Simulation summary

According to OFR2, Zr₆CuSn in Pm-3 has an average volume per atom of 20.7 Å3/atom. At the PET-OMat-S (machine-learned potential) level, In2AlAs2Sb in P-3m1 shows an average volume per atom of 23.6 Å3/atom. At the HSE06+D3 level, C₅H₄N₂O₃Se₂ in P-1 shows a calculated lowest direct band-gap energy E_dir of 3.355 eV. According to SCAN+rVV10, SrOsF₆ in R-3m (remark: doubtful: it includes the strain energy of another functional's geometry) has a formation energy per atom of -2.75 eV per atom. At the HSE06 level, SnSi₄ in I-4m2 (+2% biaxial strain in (001), no Poisson relaxation) shows a calculated lowest direct band-gap energy E_dir of 0.848 eV. At the r2SCAN level, Cd2HgS2Te in Cm shows a hole conductivity effective mass (directional harmonic mean) of 0.169 mₑ, an isotropic shear modulus μ (Hill approximation) of 15.36 GPa, a Young's modulus (Voigt–Reuss–Hill average) of 41.96 GPa, a polycrystalline Poisson's ratio ν (Hill average) of 0.365 and a polycrystalline P-wave velocity of 3.485 km/s. At the r2SCAN+rVV10 level, CH₃Cl in Cmc2₁ (pressure: 3 GPa) shows a calculated VBM–CBM gap of 6.01 eV. According to MS-B86bl, Nb₅Te₄ in I4/m (under uniaxial strain of +2% in the [001] direction) has a calculated VBM–CBM gap of 0.00 eV. At the PBEsol level, Ag₇Ga in Pmmm shows a D(E) averaged from about 0.2 eV below to about 0.2 eV above EF of 0.275 states/eV per atom, an isotropic shear modulus μ (Hill approximation) of 24.11 GPa, a Young's modulus (Voigt–Reuss–Hill average) of 67.57 GPa, a polycrystalline Poisson's ratio ν (Hill average) of 0.401, a polycrystalline P-wave velocity of 3.756 km/s and a transverse sound velocity vt of the polycrystalline aggregate of 1.526 km/s. At the HSE06 level, CuAgAl₂Te₄ in P1 (+2% (001) biaxial strain) shows a longest center-to-vertex distance in the Al coordination polyhedron of 2.845 Å and a strain component in the direction normal to (001) of -1.506 %. At the LDA level, CuPt-ordered Ga₂PAs in R3m (pressure: 1 GPa) shows an average volume per atom of 20.7 Å3/atom. At the r2SCAN+rVV10 level, SnSi₇C₃Ge₅ in R3m shows a D(E) averaged from about 0.4 eV below to about 0.4 eV above EF of 0.093 states/eV per atom.